Crystal & Symmetry & System & Functional & Result \\
\hline
CTe2 & Pbcn & +2.4% isotropic strain within the (001) plane & r2SCAN+D3(BJ) & volume 36.1 Å³ per atom \\
AsAt3 & R-3 & - & r2SCAN+D3(BJ) & formation energy -0.38 eV per atom \\
lithium actinium iron hydride LiAcFeH6 & P3m1 & -1.5% [0001] uniaxial strain & HSE06+BSE & binding energy of the lowest direct exciton 0.652 eV \\
AlAuF6 & R-3 & - & r²SCAN & volume 12.0 Å³ per atom \\
Tl2SCl4Br2 & I4/mmm & - & LDA & lowest optical phonon at the zone centre (negative if imaginary) 24.31 cm⁻¹ \\
potassium barium phosphide KBaP & F-43m & -2.4% isotropic strain within the (110) plane & HSE & volume 36.0 Å³ per atom \\
yttrium gold silicide Y2Au3Si & Pmm2 & - & GGA-PBEsol & formation energy -0.85 eV per atom \\
intermetallic Ni7Pt2 & P-31m & - & EAM (force field) & bulk modulus 194 GPa \\